compound	symmetry	theory	formation energy [eV per atom]
orthorhombic AlAg2PbSe4	No. 23	r²SCAN-L	-0.5